Compound & Space group & Functional & Result \\
\hline
Ti₃Zn₂MgO₈ & C2/m, no. 12 & r²SCAN+U & pressure derivative of the band gap -11.2 meV/GPa; computed dE_g/d ln V 1.92 eV; log-log slope of magnetic moment versus volume 0.68; hydrostatic bulk modulus 172 GPa \\
AuSrBa & I4mm, no. 107 & r²SCAN+rVV10 & interband contribution to ε2 at 3 eV 3.7; interband contribution to ε2 at 5 eV 4.0 \\
PrMn6Sn6 & Immm & r²SCAN & net non-4f spin moment including spin–orbit interaction 2.28 μB per formula unit \\
Co₅Si & Cmmm, no. 65 & r²SCAN & spectral width of the indefinite-permittivity range 0.00 eV; average interband ε₂ between 800 and 2500 nm 35 \\
Sr2Au4ZnGe3 & P-4m2 & r²SCAN & magnitude of CQ(Zn) 2.83 MHz; highest pure quadrupole resonance frequency of zinc 0.850 MHz \\
BiBO3 & P21/c & r²SCAN & electron eff. mass (5° off the (100) normal) 0.85 m_0; effective electron mass in the b direction 1.6 m_0; conduction-band effective mass at 5° from the c axis 2.1 m_0 \\
Pt₃Sb₂ & P-3m1, no. 164 & r²SCAN & spectral reflectance R(λ) at 450 nm 53 %; spectral reflectance R(λ) at 550 nm 56 %; spectral reflectance R(λ) at 633 nm 62 %; spectral reflectance R(λ) at 650 nm 63 % \\
Ti5Mn4In & P4/mmm & r²SCAN & density 6.48 g/cm3 \\
CsSiTe₃ & Cc, no. 9 & HSE06 & computed Eg 1.8 eV \\
CuCa₂BaF₈ & P-1, no. 2 & r²SCAN & closest Cu–F contact distance 1.85 Å; closest Ca–F contact distance 2.28 Å; closest Ba–F contact distance 2.53 Å \\
TlAsO₃ & R-3, no. 148 & r²SCAN+rVV10 shifted to the HSE06 gap & absorption threshold for vertical transitions at α = 1 μm⁻¹ 3.54 eV; computed energy difference ΔE (absorption onset minus band gap) 0.49 eV; absorption threshold for vertical transitions at α = 10 μm⁻¹ 4.20 eV; α at 589 nm (direct transitions only) 0.00 per μm; maximum theoretical PV efficiency for a 0.5-micrometer-thick absorber (direct absorption only) 0.9 % \\
SnAg₂SrSeS₃ & P1, no. 1 & HSE06 & computed Eg 0.9 eV \\
C₈H₁₄Cl₄CuN₄S₂ & P-1, no. 2 & r²SCAN+rVV10 & average QTAIM charge of Cu 0.96 e; average QTAIM charge of C 0.32 e; average QTAIM charge of N -1.33 e; average QTAIM charge of H 0.26 e; average QTAIM charge of S 0.35 e; average QTAIM charge of Cl -0.64 e \\
C10H20MgO12 & P-1 & r²SCAN+rVV10 & distance to the convex hull 123 meV per atom; cohesive energy 4.54 eV atom⁻¹; density 1.67 g/cm3 \\
Y4PtZn & F-43m & r²SCAN & interband contribution to ε2 at 0.5 eV 62; interband contribution to ε2 at 0.75 eV 38; interband contribution to ε2 at 1 eV 29; interband contribution to ε2 at 1.25 eV 26; interband contribution to ε2 at 1.5 eV 22; interband contribution to ε2 at 2 eV 21 \\
BaAg6O4 & Pnna & r²SCAN + spin-orbit coupling & hole-band spin splitting 0.00 meV; valence-band spin-splitting coefficient α 0.00 eV Å; spin splitting ΔCB 0.00 meV; k-linear conduction-band spin-splitting coefficient 0.00 eV Å \\